Computed values

CHGNet 0.3.0 (machine-learned potential) run on magnesium zinc oxide MgZn₂O₃ (P3m1, #156), biaxially strained by -2% in the (0001) plane finished: V/N = 12.1 Å³ per atom